DFT results

According to MACE-MPA-0 (machine-learned potential), Ni2Cu3 in C2/m (-2% uniaxial strain along [100]) has a V/N of 11 A^3/atom.